First-principles data

compound; space group; functional; formation energy [eV/atom]; expt.
BiLaO3; R3c; r2SCANh; -2.45; -
SnPtSc; P-62c; r²SCAN; -1.08; -
Rh2LaGe2; I4/mmm; r²SCAN; -0.97; -
LiCaAs; Pnma; r2SCAN+rVV10; -1.24; -
Ta3TiC4; I4/mmm; r²SCAN; -0.81; -
zirconium orthogermanate; Cmmm; r²SCAN; -2.65; -
HfZrS6; Pm; r2SCAN+D4; -1.42; -
Zr4RuPd; P4/mcc; r²SCAN; -0.42; -
elpasolite AlLiK2F6; -; r²SCAN; -3.49; -
BeV8; I4/mmm; r²SCAN; 0.00; -
AlCo2Pa2; P4/mbm; r²SCAN; -0.39; -
Al2Ag5Mg; I4/mmm; r²SCAN; -0.08; -
CdCuAgSiSe4; Pc; r²SCAN; -0.46; -
PbGeSe2; Pm; r2SCAN+rVV10; -0.40; -
Sr6CdHf(BO3)6; R-3; r²SCAN; -3.00; -
MgFe2PdO6; R3; r²SCAN; -1.55; -
indium orthoarsenate; P2_1/c; r²SCAN; -1.50; InAsO4 (phase not stated): formation enthalpy = -233.8 kcal/mol (298 K)
Tc2MoHf; Fm-3m; r²SCAN; -0.34; -
lanthanum oxytelluride; I4/mmm; r²SCAN; -3.30; -
AlZnNi3Y; P-62m; r²SCAN; -0.50; -
CaBe2Se3; Cc; HSE; -1.16; -
MgSr2Sb2; Cmc2_1; HSEsol; -1.08; -
GaBa3N3; P6_3/m; r²SCAN; -0.70; -
CdAlSbSe; Pmn21; r2SCAN+rVV10; -0.51; -